Calculated properties

[r2SCAN] Ti2InN MAX phase, Hf_{Ti} center, substituted fraction x = 1/16: density of states within about 0.4 eV of the Fermi level = 0.503 states/eV per atom
[r2SCAN] BaNiCu2 (R3m), (11-20) surface, 10.4 Å film: mean distance to the nearest neighbour = 2.500 Å, distance between the film's outermost nuclei = 9.610 Å, shortest distance between two atoms = 2.355 Å
[SOGGA] ordered Mg0.25Cd0.25Zn0.5O (I-4), P_{O} center, substituted fraction x = 1/16 (remark: doubtful): net spin moment of the cell = 0.332 μB, largest spin moment on one atom = 0.092 μB
[BLYP] Co4PtAl5 (P4/mmm), neutral V_{Co} center (site 2 of 2), 40 atoms/cell: density of states within about 0.4 eV of the Fermi level = 0.428 states/eV per atom
[PBEsol] TaMoFe4 (F-43m), Mn substituting for Mo, 1 in 4: density of states within about 0.4 eV of the Fermi level = 1.390 states/eV per atom, spin polarisation near the Fermi level = 1.23 %, net spin moment of the cell = 19.8 μB, largest spin moment on one atom = 2.776 μB
[HSE06] ordered Al2Zr0.5Ti0.5O5 (Amm2), neutral V_{Al} center (site 1 of 2), 48 atoms/cell: calculated widest gap near the Fermi level = 2.466 eV, calculated gap between filled and empty levels = 2.466 eV, net spin moment of the cell = 3 μB, largest spin moment on one atom = 0.778 μB
[r2SCAN] Co4Pd (R-3m): density of states within about 0.2 eV of the Fermi level = 0.789 states/eV per atom, spin polarisation near the Fermi level = -63.97 %, largest spin moment on one atom = 2.006 μB
[PBEsol] SrAg2GeSi (I4mm), Al substituting for Si, 1 in 5: density of states within about 0.4 eV of the Fermi level = 0.341 states/eV per atom
[r2SCAN] MgSc4PtCu2 (R-3m), (10-10) surface, 5.4 Å film: density of states within about 0.2 eV of the Fermi level = 0.904 states/eV per atom
[HSE06] BiYO3 (Pna21): onset of strong absorption (10 per μm) = 4.507 eV, reflectance at 589 nm = 14.86 %, refractive index at 589 nm = 2.255, extinction coefficient at 589 nm = 0.000, refractive index at 193 nm = 2.467, extinction coefficient at 193 nm = 1.337
[r2SCAN] SnSTe (C2): calculated widest gap near the Fermi level = 1.282 eV, calculated gap between filled and empty levels = 1.282 eV
[rSCAN] cubic Mg2Ge, (110) surface, 13.5-Å-thick slab: electron affinity = 3.44 eV